Relaxed structures from a DFT study of these cases:
- an O vacancy with added S near the interface of amorphous SiO2 on amorphous InGaZnO4
- an O vacancy near the interface of amorphous SiO2 on amorphous InGaZnO4

They can include metastable forms and reference structures, such as a clean host or a free molecule. Learned potentials proposed many of the starting structures, and made any amorphous part.

A periodic cell (Ga20In20O149SSi35Zn20, charge +2), relaxed in r2SCAN:
245
Lattice="11 0 0 0 11 0 0 0 26.3236" pbc="T T T"
Si 9.318 10.084 0.133
O 4.731 10.257 0.084
O 7.625 9.957 0.216
O 6.73 1.876 0.418
O 9.78 0.538 0.523
O 1.541 7.453 0.508
Zn 8.845 2.133 0.57
O 4.654 3.721 0.584
Zn 0.447 5.761 0.553
Ga 6.265 0.143 0.719
O 2.155 2.485 0.742
O 2.077 10.393 0.83
In 5.38 5.777 0.877
O 9.54 6.003 0.965
O 6.59 7.465 1.146
O 10.002 9.018 1.183
In 8.593 7.55 1.82
Ga 0.9 8.708 1.865
Zn 2.992 3.853 1.965
O 9.05 3.25 2.137
In 1.875 0.985 2.192
O 1.056 4.713 2.182
O 6.012 10.778 2.488
O 4.263 5.402 2.647
Zn 4.59 9.36 2.652
Ga 10.684 3.594 2.84
O 2.702 8.439 2.817
O 5.958 2.826 3.128
O 10.972 7.47 3.078
O 0.7 10.212 3.182
O 0.463 2.013 3.351
Zn 7.819 2.483 3.35
O 3.482 10.917 3.355
O 3.136 2.521 3.471
O 8.13 8.505 3.611
Ga 5.503 4.491 3.738
Zn 3.641 6.968 3.716
Zn 0.785 5.888 3.84
Zn 7.439 10.276 3.753
O 6.961 5.608 3.888
In 5.021 1.191 3.998
O 8.538 0.847 4.106
Ga 2.239 9.794 4.133
O 5.095 8.22 4.256
O 10.341 4.513 4.483
In 10.607 0.585 4.616
In 9.936 8.174 4.734
Zn 6.834 7.414 4.767
O 2.371 6.116 4.936
Ga 2.52 2.142 5.173
In 8.343 4.876 5.315
O 6.237 10.885 5.251
O 4.718 4.526 5.41
O 1.673 0.522 5.47
O 7.242 3.084 5.525
O 2.593 9.009 5.717
O 10.028 9.928 5.745
O 8.599 6.891 5.8
Zn 5.069 9.367 5.924
O 4.219 1.797 5.954
O 0.179 7.103 6.122
In 7.893 1.141 6.214
Ga 3.104 4.908 6.235
O 10.03 1.822 6.283
O 1.813 3.497 6.295
Zn 10.799 3.616 6.262
Ga 1.932 7.475 6.471
Ga 5.601 3.388 6.653
O 6.261 8.021 6.861
O 9.367 4.72 7.245
In 2.076 10.456 7.299
O 3.172 6.389 7.375
Ga 9.873 6.603 7.383
O 6.505 4.871 7.541
O 6.171 1.776 7.578
Zn 5.335 6.478 7.639
O 4.259 10.066 7.592
Zn 9.975 9.828 7.662
Ga 4.57 0.882 7.753
O 3.966 3.841 7.839
O 7.932 10.668 7.828
Ga 7.45 8.815 8.02
O 9.168 8.136 8.23
O 1.611 8.567 8.201
Zn 10.37 1.634 8.283
O 2.811 1.22 8.397
Ga 2.377 3.016 8.431
O 0.326 10.946 8.415
O 8.542 2.239 8.526
Ga 7.88 4.022 8.558
O 0.227 6.051 8.666
O 0.555 3.185 8.791
Ga 7.132 1.02 9.139
O 4.694 7.356 9.33
In 1.917 6.918 9.416
Ga 10.681 4.59 9.642
O 5.177 0.57 9.672
Zn 4.863 4.055 9.722
O 6.598 3.338 9.834
O 6.898 9.026 9.763
O 8.882 4.942 9.877
In 4.848 9.445 9.936
Zn 0.958 9.713 10.009
O 3.125 3.181 10.27
S 4.05 6.2 10.331
O 2.923 10.091 10.738
O 7.741 0.571 10.835
In 3.277 1.136 10.809
O 10.35 10.356 10.869
O 6.563 6.459 11.147
O 1.37 8.086 11.141
In 8.441 9.524 11.094
O 0.435 4.963 11.307
O 9.763 2.529 11.358
Ga 8.197 5.84 11.381
In 7.685 2.608 11.476
Zn 1.853 3.686 11.642
Ga 10.584 0.951 11.787
O 9.229 7.345 11.767
O 1.318 1.685 11.86
O 4.828 8.588 12.126
O 5.846 2.546 12.434
Ga 5.404 6.769 12.449
In 0.33 6.874 12.46
O 8.059 4.431 12.628
Zn 10.148 3.928 12.692
In 2.733 8.983 12.756
O 3.637 1.127 12.918
O 7.702 9.425 13.123
O 4.633 5.337 13.26
O 2.367 6.771 13.309
O 9.95 0.12 13.394
Si 5.104 1.523 13.492
O 2.352 4.047 13.474
O 6 0.161 13.557
Ga 5.794 9.319 13.617
Zn 8.801 7.938 13.656
O 1.449 10.412 13.746
O 10.358 5.585 13.767
O 10.678 8.481 13.774
Zn 7.967 0.279 13.9
Si 3.123 5.423 13.921
In 1.869 1.881 14.007
O 10.795 2.696 14.11
O 6.302 7.464 14.131
In 6.474 3.782 14.171
Si 10.928 10.028 14.17
O 8.146 2.175 14.286
O 4.083 9.279 14.534
O 5.073 2.374 14.831
Si 9.511 2.617 15.099
O 8.547 6.732 15.245
Si 9.767 5.569 15.262
O 3.298 5.595 15.515
Si 6.871 6.676 15.48
O 9.132 4.128 15.605
O 6.434 5.175 15.584
O 10.434 10.167 15.718
O 2.059 2.071 15.98
Si 4.042 9.752 16.112
O 9.812 1.649 16.346
O 10.938 5.912 16.275
O 5.441 10.563 16.259
O 7.946 10.862 16.437
O 2.738 10.607 16.467
Si 9.553 0.091 16.712
O 6.497 7.506 16.798
Si 3.526 5.114 17.044
O 4.354 3.749 17.089
O 4.114 8.528 17.143
Si 6.54 0.221 17.239
Si 2.446 1.065 17.159
O 6.3 1.814 17.378
O 2.035 4.988 17.688
Si 0.535 5.59 17.738
Si 5.207 7.545 17.813
O 4.44 6.14 17.917
O 3.782 1.43 18.018
Si 4.953 2.545 17.959
O 1.252 0.97 18.238
O 9.932 10.773 18.234
O 0.544 7.052 18.421
O 10.54 4.578 18.518
O 6.516 10.562 18.713
Si 10.924 0.737 19.106
O 5.807 8.09 19.221
O 10.053 2.084 19.326
O 5.375 3.107 19.422
O 2.627 8.111 19.682
Si 10.32 3.599 19.79
Si 1.177 7.408 19.845
Si 5.92 9.596 19.867
O 4.397 9.954 20.303
O 3.128 4.01 20.402
O 0.312 0.068 20.511
O 0.21 8.433 20.629
O 0.656 3.527 20.68
Si 4.706 3.863 20.671
O 9.101 4.147 20.728
O 1.365 6.04 20.669
O 5.253 5.38 20.876
Si 3.381 8.86 20.912
Si 1.794 4.557 21.108
O 6.773 9.726 21.227
Si 0.668 9.783 21.41
O 4.113 7.701 21.796
O 2.251 9.656 21.755
O 4.953 3.02 22.028
Si 5.042 6.412 22.103
Si 8.826 3.97 22.31
O 6.524 6.936 22.443
O 7.527 3.06 22.567
O 1.969 4.62 22.705
Si 6.779 10.354 22.745
O 6.09 0.819 22.789
O 10.88 9.878 22.797
O 8.947 8.048 22.873
Si 6.1 2.412 22.982
O 10.169 3.394 23
O 8.58 5.408 23.098
O 8.354 10.61 23.08
Si 7.893 6.897 23.253
O 4.395 5.564 23.36
Si 9.464 9.498 23.429
O 6.105 9.382 23.829
Si 2.945 5.029 23.905
O 5.747 2.804 24.522
Si 10.585 3.399 24.568
O 2.342 6.32 24.703
O 0.754 2.315 24.822
O 2.988 3.684 24.832
O 7.601 6.949 24.861
O 9.693 9.452 25.02
O 2.806 9.066 25.074
O 2.994 0.897 25.158
O 10.916 4.886 25.17
O 9.142 3.128 25.306
Si 2.256 2.349 25.441
In 8.708 5.229 25.594
In 6.17 8.446 25.616
Si 2.733 7.547 25.686
Si 3.132 10.442 25.906
Si 5.944 3.18 26.079
O 4.289 7.261 26.159
O 6.865 4.532 26.265

A periodic cell (Ga20In20O149SSi35Zn20, charge +3, net moment 1 μB), relaxed in r2SCAN:
245
Lattice="11 0 0 0 11 0 0 0 26.3236" pbc="T T T"
O 6.884 4.519 0.016
Si 9.398 10.09 0.127
O 7.735 10.08 0.245
O 4.726 10.247 0.154
O 6.753 1.871 0.421
Zn 8.806 2.094 0.44
Zn 0.509 5.727 0.486
O 1.634 7.393 0.543
O 9.987 0.553 0.573
O 4.65 3.685 0.64
O 2.007 2.405 0.674
Ga 6.264 0.136 0.76
O 1.996 10.292 0.754
O 9.602 5.974 0.942
In 5.462 5.785 1.019
O 6.695 7.487 1.133
O 10.091 9.018 1.137
In 0.9 0.839 1.591
In 8.699 7.552 1.796
Zn 2.962 3.68 1.921
Ga 0.997 8.648 1.879
O 9.15 3.172 2.005
O 1.101 4.72 2.152
O 6.069 10.814 2.534
O 4.243 5.491 2.683
Zn 4.568 9.505 2.737
Ga 10.715 3.64 2.792
O 2.713 8.56 2.853
O 10.978 7.481 3.073
O 0.621 10.261 3.112
Zn 7.874 2.473 3.186
O 0.535 2.047 3.275
O 6.057 2.833 3.256
O 3.542 0.068 3.439
O 8.159 8.546 3.546
O 3.435 2.988 3.678
Zn 3.639 7.061 3.732
Ga 5.301 4.421 3.813
O 6.855 5.547 3.79
Zn 0.835 5.908 3.796
Zn 7.473 10.308 3.815
O 8.534 0.928 4.127
In 5.083 1.233 4.108
Ga 2.21 10.033 4.095
O 5.11 8.29 4.307
O 10.297 4.554 4.402
In 10.601 0.645 4.618
Zn 6.805 7.382 4.583
In 9.907 8.188 4.737
Ga 2.534 2.198 5.035
O 2.361 6.188 4.969
In 8.29 4.926 5.201
O 6.29 10.916 5.338
O 1.654 0.616 5.427
O 4.792 4.689 5.588
O 8.475 6.936 5.729
O 2.45 9.097 5.655
O 10.047 9.957 5.724
O 7.214 3.223 5.806
O 4.154 1.851 6.041
Zn 5.123 9.368 6.002
O 0.12 7.097 6.112
O 10.068 1.88 6.233
O 1.746 3.535 6.215
Zn 10.727 3.686 6.184
In 7.881 1.22 6.294
Ga 3.095 4.992 6.254
Ga 1.867 7.558 6.456
Ga 5.572 3.476 6.815
O 6.1 8.002 7.104
O 9.325 4.792 7.189
In 2.003 10.489 7.26
O 3.157 6.502 7.411
Ga 9.883 6.629 7.431
Zn 9.856 9.87 7.643
O 4.189 10.101 7.62
O 6.072 1.819 7.687
Ga 4.484 0.924 7.801
O 3.719 3.908 7.858
O 7.885 10.638 7.869
O 6.323 4.83 8.021
Zn 5.158 6.594 8.006
Ga 2.147 2.959 8.084
Ga 7.392 8.812 8.103
Zn 10.371 1.612 8.243
O 9.127 8.129 8.243
O 1.582 8.613 8.179
O 8.547 2.171 8.309
O 0.268 10.936 8.389
O 2.712 1.258 8.454
Ga 8.033 3.971 8.501
O 0.343 6.092 8.643
O 0.457 3.206 8.74
Ga 7.078 1.205 9.236
In 2.123 6.981 9.376
Ga 10.742 4.678 9.624
O 5.042 0.609 9.748
O 8.928 5.001 9.802
O 4.224 7.299 9.841
O 6.771 8.898 9.846
In 4.725 9.475 9.864
O 6.946 3.064 9.951
Zn 5.687 4.414 9.956
Zn 0.905 9.647 9.975
S 3.488 4.697 10.151
O 2.815 3.268 10.376
O 7.721 0.522 10.822
O 6.399 6.04 10.79
O 2.823 10.085 10.782
In 3.238 1.121 10.859
O 10.329 10.297 10.874
O 1.368 7.99 11.076
In 8.381 9.52 11.091
O 0.338 4.972 11.34
Ga 8.13 5.811 11.301
O 9.77 2.493 11.375
Ga 5.012 6.87 11.596
O 9.026 7.345 11.75
Ga 10.555 0.89 11.787
In 7.732 2.395 11.818
O 1.31 1.608 11.871
Zn 1.509 3.58 11.928
O 4.846 8.643 12.097
O 5.717 2.564 12.345
In 0.234 6.905 12.418
O 7.932 4.471 12.586
Zn 10.007 3.966 12.684
In 2.726 8.998 12.783
O 3.604 1.121 12.969
O 4.571 5.659 12.971
O 7.699 9.508 13.089
O 2.272 6.892 13.342
O 9.963 0.12 13.418
Si 5.087 1.555 13.511
O 2.438 4.146 13.469
O 5.956 0.182 13.612
Ga 5.816 9.265 13.637
O 10.271 5.602 13.722
Zn 8.633 7.902 13.695
O 10.559 8.463 13.701
Si 3.121 5.569 13.845
O 1.415 10.362 13.798
In 6.089 4.139 13.904
O 10.854 2.714 14.047
Zn 7.922 0.208 14.076
In 1.819 1.674 14.066
O 8.224 2.123 14.094
Si 10.87 9.973 14.165
O 6.542 7.647 14.316
O 4.082 9.26 14.532
O 5.093 2.521 14.771
Si 9.53 2.584 14.999
Si 9.789 5.53 15.263
O 3.504 5.636 15.418
O 8.635 6.711 15.398
O 6.434 5.238 15.514
O 9.165 4.072 15.555
Si 6.961 6.721 15.591
O 10.397 10.072 15.719
O 2.093 2.034 15.989
Si 4.066 9.715 16.118
O 9.825 1.589 16.229
O 0.045 5.83 16.185
O 5.439 10.569 16.258
O 7.935 10.853 16.39
O 2.765 10.569 16.5
Si 9.551 0.06 16.681
O 4.429 3.74 17.041
Si 3.62 5.114 16.966
O 6.609 7.427 16.985
O 4.199 8.491 17.137
Si 6.541 0.198 17.247
Si 2.477 1.036 17.181
O 6.324 1.788 17.398
O 2.116 4.954 17.56
Si 0.624 5.558 17.662
O 4.465 6.114 17.931
Si 5.251 7.511 17.882
O 3.803 1.443 18.028
Si 4.985 2.551 17.954
O 1.265 0.94 18.234
O 9.914 10.791 18.211
O 0.648 7.022 18.341
O 10.621 4.576 18.47
O 6.545 10.508 18.707
Si 10.92 0.744 19.082
O 10.069 2.104 19.277
O 5.778 8.071 19.314
O 5.39 3.126 19.417
Si 10.354 3.615 19.744
O 2.675 8.094 19.664
Si 1.217 7.399 19.789
Si 5.925 9.596 19.897
O 4.404 9.979 20.317
O 3.147 4.044 20.401
O 0.287 0.079 20.492
O 0.231 8.441 20.531
O 0.675 3.531 20.658
Si 4.725 3.883 20.666
O 9.118 4.17 20.663
O 1.364 6.05 20.656
O 5.29 5.393 20.883
Si 3.396 8.86 20.902
Si 1.803 4.57 21.098
Si 0.671 9.775 21.349
O 6.768 9.753 21.263
O 2.247 9.653 21.718
O 4.116 7.71 21.814
O 4.954 3.035 22.03
Si 5.053 6.423 22.105
Si 8.83 3.992 22.241
O 7.529 3.091 22.526
O 6.521 6.966 22.482
O 1.97 4.621 22.703
O 10.894 9.857 22.744
O 6.102 0.85 22.835
Si 6.795 10.389 22.774
O 10.174 3.4 22.922
O 8.949 8.075 22.893
Si 6.112 2.447 22.984
O 8.604 5.423 23.046
O 8.377 10.649 23.074
Si 7.915 6.899 23.248
O 4.406 5.552 23.35
Si 9.484 9.531 23.399
Si 2.971 4.991 23.895
O 6.152 9.43 23.896
O 5.784 2.858 24.534
Si 10.591 3.373 24.48
O 0.748 2.263 24.718
O 3.01 3.621 24.802
O 2.383 6.247 24.757
O 7.651 6.923 24.864
O 9.764 9.557 24.99
O 10.919 4.835 25.137
O 2.9 8.995 25.079
O 2.984 0.838 25.15
O 9.139 3.083 25.211
Si 2.242 2.3 25.372
In 8.721 5.194 25.59
In 6.2 8.402 25.619
Si 2.82 7.483 25.71
Si 3.147 10.39 25.909
Si 5.938 3.19 26.105
O 4.377 7.199 26.172

A periodic cell (Ga20In20O149SSi35Zn20, charge +3, net moment 1 μB), relaxed in r2SCAN:
245
Lattice="11 0 0 0 11 0 0 0 26.3236" pbc="T T T"
Si 9.329 10.098 0.13
O 4.727 10.251 0.097
O 7.636 9.96 0.22
O 6.732 1.883 0.432
O 9.791 0.545 0.549
Zn 0.454 5.769 0.531
O 1.549 7.455 0.508
Zn 8.854 2.14 0.552
O 4.656 3.73 0.592
Ga 6.271 0.144 0.71
O 2.149 2.481 0.733
O 2.074 10.379 0.825
In 5.384 5.784 0.878
O 9.546 6.007 0.956
O 6.577 7.485 1.148
O 10.018 9.024 1.173
In 8.589 7.57 1.769
Zn 3.005 3.852 1.938
Ga 0.908 8.719 1.851
O 9.079 3.251 2.129
In 1.872 0.98 2.175
O 1.079 4.726 2.174
O 6.006 10.789 2.483
Zn 4.574 9.373 2.613
O 4.258 5.417 2.654
Ga 10.712 3.602 2.825
O 2.707 8.448 2.821
O 10.998 7.491 3.091
O 5.962 2.846 3.152
O 0.704 10.227 3.177
Zn 7.818 2.483 3.302
O 0.503 2.036 3.374
O 3.473 10.924 3.355
O 3.164 2.541 3.464
O 8.132 8.523 3.572
Ga 5.486 4.508 3.747
Zn 3.642 6.98 3.718
Zn 7.434 10.293 3.746
O 6.967 5.601 3.846
Zn 0.825 5.908 3.812
In 5.017 1.195 3.977
O 8.531 0.865 4.099
Ga 2.235 9.796 4.139
O 5.095 8.24 4.252
O 10.371 4.535 4.467
In 10.604 0.589 4.591
Zn 6.83 7.419 4.66
In 9.906 8.178 4.718
O 2.386 6.149 4.978
Ga 2.506 2.153 5.142
In 8.378 4.872 5.245
O 6.234 10.903 5.25
O 1.682 0.523 5.463
O 7.243 3.113 5.543
O 4.744 4.623 5.455
O 2.572 8.998 5.733
O 10.003 9.94 5.729
O 8.538 6.885 5.786
O 4.219 1.827 5.94
Zn 5.059 9.391 5.901
O 0.109 7.123 6.128
In 7.906 1.163 6.211
O 10.052 1.843 6.247
Zn 10.811 3.638 6.242
O 1.819 3.494 6.295
Ga 3.099 4.925 6.284
Ga 1.856 7.474 6.463
Ga 5.584 3.364 6.609
O 6.291 8.117 6.857
O 9.358 4.731 7.231
In 2.058 10.471 7.29
Ga 9.816 6.624 7.389
O 2.839 6.298 7.522
O 6.157 1.779 7.563
O 6.514 4.774 7.635
Zn 5.806 6.484 7.62
Zn 9.981 9.844 7.642
O 4.259 10.07 7.607
Ga 4.551 0.899 7.739
O 3.969 3.822 7.827
O 7.934 10.727 7.851
Ga 7.454 8.93 8.027
Zn 10.401 1.651 8.24
O 9.135 8.173 8.226
O 1.578 8.623 8.232
O 2.79 1.228 8.387
Ga 2.357 3.027 8.406
O 0.313 10.969 8.414
O 8.578 2.219 8.462
Ga 7.948 3.964 8.539
O 0.108 6.132 8.745
O 0.544 3.228 8.782
Ga 7.096 1.139 9.165
O 4.753 7.263 9.189
In 1.885 6.923 9.381
Zn 4.922 3.899 9.648
Ga 10.654 4.613 9.649
O 5.134 0.613 9.677
O 6.654 3.17 9.829
O 6.843 8.995 9.774
O 8.837 4.923 9.891
In 4.814 9.491 9.874
Zn 0.931 9.691 9.981
S 4.25 6.128 10.191
O 3.123 3.197 10.252
O 2.916 10.072 10.736
O 7.723 0.569 10.826
In 3.232 1.136 10.802
O 10.345 10.325 10.887
O 1.381 8.031 11.106
In 8.402 9.551 11.096
O 6.43 6.392 11.16
O 0.425 4.965 11.308
O 9.75 2.523 11.368
Ga 8.123 5.806 11.377
In 7.685 2.563 11.572
Zn 1.862 3.698 11.632
Ga 10.575 0.939 11.781
O 1.304 1.69 11.846
O 9.113 7.33 11.761
O 4.811 8.567 12.122
In 0.275 6.88 12.436
O 5.823 2.602 12.465
O 8.03 4.436 12.645
Ga 5.422 6.815 12.585
Zn 10.154 3.936 12.684
In 2.712 8.964 12.761
O 3.613 1.161 12.911
O 7.668 9.435 13.134
O 4.519 5.385 13.175
O 2.281 6.808 13.344
O 9.926 0.132 13.397
O 5.99 0.2 13.52
Si 5.077 1.552 13.49
O 2.291 4.071 13.477
Ga 5.764 9.371 13.605
Zn 8.754 7.933 13.663
O 10.624 8.487 13.726
O 1.425 10.391 13.718
O 10.318 5.595 13.756
Si 3.053 5.454 13.919
Zn 7.951 0.247 13.993
In 1.855 1.905 14.008
O 10.791 2.71 14.104
Si 10.903 10.023 14.15
O 6.309 7.485 14.159
O 8.148 2.167 14.284
In 6.526 3.722 14.262
O 4.076 9.286 14.523
O 5.058 2.362 14.855
Si 9.518 2.618 15.099
Si 9.755 5.567 15.262
O 8.533 6.728 15.265
O 3.297 5.601 15.505
Si 6.865 6.68 15.514
O 9.102 4.125 15.591
O 6.376 5.194 15.57
O 10.419 10.149 15.703
O 2.046 2.084 15.978
Si 4.038 9.762 16.107
O 5.447 10.565 16.23
O 9.821 1.641 16.333
O 10.936 5.893 16.262
O 2.736 10.622 16.444
O 7.941 10.877 16.398
Si 9.553 0.084 16.704
O 6.491 7.51 16.822
Si 3.518 5.114 17.038
O 4.358 3.755 17.085
O 4.112 8.541 17.138
Si 6.533 0.223 17.227
Si 2.436 1.072 17.154
O 6.293 1.816 17.371
O 2.027 4.973 17.672
Si 0.531 5.585 17.735
Si 5.189 7.553 17.828
O 4.42 6.149 17.911
O 3.773 1.434 18.01
Si 4.945 2.549 17.963
O 1.236 0.961 18.221
O 9.915 10.772 18.226
O 0.554 7.051 18.403
O 10.529 4.579 18.51
O 6.516 10.549 18.69
Si 10.912 0.737 19.1
O 5.791 8.093 19.233
O 10.044 2.087 19.313
O 5.372 3.106 19.423
O 2.631 8.113 19.673
Si 10.312 3.6 19.786
Si 1.181 7.409 19.834
Si 5.915 9.604 19.867
O 4.393 9.967 20.295
O 3.124 4.006 20.396
O 0.302 0.068 20.5
O 0.211 8.433 20.613
O 0.652 3.526 20.668
Si 4.702 3.867 20.673
O 9.095 4.151 20.722
O 1.365 6.038 20.652
O 5.245 5.387 20.87
Si 3.379 8.867 20.905
Si 1.79 4.555 21.1
O 6.772 9.743 21.221
Si 0.664 9.782 21.399
O 2.247 9.662 21.744
O 4.113 7.711 21.792
O 4.95 3.032 22.033
Si 5.038 6.419 22.098
Si 8.823 3.977 22.306
O 6.52 6.939 22.444
O 7.524 3.071 22.569
O 1.964 4.621 22.698
Si 6.777 10.367 22.742
O 6.087 0.83 22.79
O 10.877 9.879 22.786
O 8.942 8.057 22.879
Si 6.099 2.421 22.984
O 10.17 3.4 22.988
O 8.582 5.415 23.1
O 8.351 10.62 23.078
Si 7.89 6.903 23.253
O 4.389 5.571 23.354
Si 9.463 9.509 23.424
O 6.101 9.395 23.826
Si 2.942 5.026 23.898
O 5.75 2.809 24.529
Si 10.586 3.396 24.555
O 2.338 6.31 24.707
O 0.751 2.309 24.813
O 2.989 3.679 24.825
O 7.598 6.953 24.864
O 9.702 9.477 25.015
O 2.811 9.061 25.066
O 2.994 0.89 25.157
O 10.917 4.881 25.166
O 9.138 3.127 25.289
Si 2.254 2.344 25.429
In 8.712 5.228 25.581
In 6.162 8.447 25.602
Si 2.736 7.542 25.679
Si 3.13 10.434 25.899
Si 5.947 3.187 26.083
O 4.292 7.258 26.152
O 6.872 4.535 26.278

A periodic cell (Ga20In20O149SSi35Zn20, charge +3, net moment 1 μB), relaxed in r2SCAN:
245
Lattice="11 0 0 0 11 0 0 0 26.3236" pbc="T T T"
Si 9.366 10.089 0.107
O 4.779 10.259 0.089
O 7.675 9.943 0.237
O 9.836 0.543 0.483
O 6.762 1.865 0.454
Zn 8.894 2.126 0.492
Zn 0.486 5.786 0.51
O 1.598 7.464 0.529
O 4.691 3.716 0.602
O 2.187 2.492 0.735
Ga 6.308 0.121 0.759
In 5.42 5.767 0.906
O 9.579 6.03 0.93
O 2.133 10.383 0.855
O 6.591 7.484 1.158
O 10.07 9.04 1.165
In 8.615 7.598 1.718
Ga 0.963 8.739 1.857
Zn 3.026 3.854 1.959
O 9.094 3.266 2.054
In 1.943 1.003 2.199
O 1.1 4.734 2.153
O 6.053 10.742 2.534
O 4.3 5.388 2.688
Zn 4.638 9.348 2.714
Ga 10.716 3.616 2.782
O 2.798 8.447 2.865
O 0.059 7.513 3.091
Zn 7.838 2.456 3.181
O 5.978 2.768 3.212
O 0.762 10.222 3.187
O 0.47 2.024 3.288
O 3.533 10.933 3.388
O 3.161 2.546 3.498
O 8.149 8.498 3.539
Ga 5.501 4.436 3.794
O 6.998 5.519 3.824
Zn 0.859 5.908 3.783
Zn 3.697 6.953 3.759
Zn 7.468 10.259 3.824
O 8.513 0.889 4.097
In 5.078 1.135 4.105
Ga 2.289 9.814 4.161
O 10.363 4.563 4.417
O 5.153 8.191 4.391
In 10.614 0.601 4.548
Zn 6.863 7.333 4.6
In 9.912 8.181 4.689
O 2.394 6.154 4.986
Ga 2.552 2.168 5.192
In 8.375 4.87 5.29
O 1.68 0.54 5.447
O 6.282 10.807 5.365
O 4.763 4.555 5.486
O 7.231 3.134 5.658
O 9.95 9.966 5.684
O 8.505 6.923 5.78
O 2.654 9.037 5.766
O 4.223 1.769 6.008
O 0.108 7.179 6.119
Zn 5.12 9.219 6.12
In 7.929 1.19 6.219
O 10.102 1.884 6.178
Zn 10.855 3.686 6.16
O 1.846 3.531 6.313
Ga 3.166 4.993 6.337
Ga 1.869 7.502 6.419
Ga 5.659 3.483 6.785
O 9.436 4.766 7.21
In 2.051 10.501 7.282
Ga 9.822 6.664 7.386
O 6.12 7.947 7.372
O 2.9 6.431 7.506
Zn 9.957 9.865 7.598
O 6.17 1.796 7.69
O 6.633 4.833 7.739
Ga 4.545 0.951 7.801
O 3.954 3.892 7.841
O 4.311 10.1 7.771
O 7.962 10.739 7.898
Zn 10.522 1.71 8.147
Ga 7.432 8.95 8.133
O 1.504 8.691 8.202
O 2.733 1.238 8.332
O 9.125 8.199 8.252
O 8.696 2.253 8.353
Ga 2.38 3.043 8.362
O 0.282 10.989 8.392
Ga 8.038 3.973 8.574
Zn 6.057 6.447 8.583
O 0.133 6.185 8.718
O 0.604 3.248 8.843
Ga 7.338 1.226 9.171
In 1.901 7.017 9.343
Ga 10.729 4.673 9.629
O 4.915 0.834 9.86
O 6.892 3.073 9.927
O 8.925 4.942 9.9
O 6.786 9.056 9.882
Zn 0.809 9.645 9.93
In 4.822 9.705 9.943
S 3.728 5.281 10.008
O 3.988 6.943 10.206
O 3.107 3.027 10.278
Zn 5.076 2.943 10.369
O 6.455 6.326 10.575
O 2.845 9.976 10.749
O 7.723 0.582 10.855
In 2.935 1.011 10.877
O 10.322 10.362 10.902
O 1.271 8.024 11.088
In 8.398 9.576 11.167
O 0.453 4.989 11.319
Ga 8.065 5.825 11.293
O 9.747 2.557 11.412
Zn 1.912 3.758 11.605
Ga 10.522 0.945 11.84
In 7.735 2.508 11.822
Ga 5.184 6.839 11.781
O 8.997 7.354 11.76
O 1.226 1.741 11.916
O 4.859 8.641 12.062
O 5.641 2.535 12.269
In 0.172 6.919 12.422
O 7.688 4.559 12.588
Zn 10.317 3.933 12.652
In 2.686 8.948 12.761
O 3.516 1.114 12.968
O 4.598 5.589 13.014
O 7.665 9.517 13.148
O 2.27 6.841 13.297
O 9.909 0.132 13.434
Si 5.01 1.533 13.45
O 2.423 4.117 13.422
O 5.907 0.188 13.557
Ga 5.781 9.275 13.633
O 10.201 5.575 13.692
Zn 8.601 7.899 13.693
O 10.507 8.461 13.732
O 1.38 10.317 13.702
Si 3.117 5.544 13.838
In 6.106 4.12 13.99
Zn 7.872 0.236 14.105
In 1.842 1.959 14.057
O 8.15 2.166 14.076
O 10.805 2.737 14.118
O 6.459 7.553 14.189
Si 10.858 9.984 14.151
O 4.054 9.227 14.506
O 5.037 2.514 14.703
Si 9.446 2.615 15.01
Si 9.718 5.532 15.245
O 3.446 5.6 15.41
O 8.567 6.721 15.368
Si 6.886 6.732 15.549
O 9.056 4.097 15.552
O 6.367 5.248 15.598
O 10.416 10.121 15.717
O 2.045 2.104 16.016
Si 4.012 9.729 16.083
O 9.721 1.619 16.239
O 10.977 5.807 16.174
O 5.412 10.547 16.206
O 7.902 10.84 16.342
O 2.727 10.622 16.412
Si 9.518 0.072 16.667
O 6.508 7.546 16.873
O 4.389 3.731 17.041
Si 3.58 5.106 16.969
O 4.096 8.529 17.137
Si 6.504 0.187 17.206
Si 2.429 1.054 17.161
O 6.273 1.777 17.343
O 2.073 4.959 17.551
Si 0.574 5.554 17.657
Si 5.185 7.553 17.836
Si 4.948 2.535 17.949
O 4.439 6.134 17.883
O 3.762 1.43 18.016
O 1.217 0.907 18.209
O 9.851 10.799 18.201
O 0.609 7.025 18.32
O 10.585 4.569 18.476
O 6.511 10.511 18.665
Si 10.879 0.727 19.08
O 10.051 2.098 19.285
O 5.752 8.079 19.261
O 5.379 3.101 19.404
O 2.651 8.107 19.633
Si 10.338 3.608 19.76
Si 1.205 7.388 19.767
Si 5.907 9.597 19.868
O 4.389 9.981 20.293
O 3.138 3.968 20.408
O 0.245 0.04 20.478
O 0.217 8.403 20.539
O 1.395 6.019 20.591
O 0.669 3.516 20.655
Si 4.721 3.857 20.665
O 9.124 4.166 20.7
O 5.237 5.387 20.846
Si 3.376 8.864 20.878
Si 1.805 4.548 21.089
O 6.773 9.749 21.213
Si 0.643 9.746 21.352
O 2.226 9.651 21.697
O 4.106 7.713 21.775
O 5 3.035 22.028
Si 5.033 6.42 22.076
Si 8.853 3.973 22.285
O 6.517 6.93 22.425
O 7.573 3.038 22.545
O 1.963 4.65 22.689
Si 6.789 10.358 22.741
O 6.104 0.823 22.803
O 10.876 9.819 22.751
O 8.933 8.031 22.863
Si 6.141 2.417 22.983
O 10.212 3.418 22.962
O 8.576 5.398 23.09
O 8.367 10.602 23.07
Si 7.88 6.883 23.244
O 4.391 5.574 23.336
Si 9.466 9.476 23.407
O 6.12 9.376 23.82
Si 2.95 5.034 23.891
O 5.81 2.814 24.533
Si 10.619 3.407 24.531
O 2.356 6.315 24.717
O 0.781 2.32 24.809
O 3.014 3.682 24.811
O 7.59 6.933 24.857
O 9.711 9.437 24.998
O 2.856 9.064 25.085
O 3.021 0.892 25.169
O 9.161 3.132 25.245
O 10.94 4.888 25.154
Si 2.283 2.35 25.431
In 8.732 5.223 25.572
In 6.166 8.443 25.605
Si 2.775 7.542 25.689
Si 3.177 10.44 25.916
Si 5.984 3.173 26.095
O 4.327 7.235 26.155
O 6.913 4.518 26.308
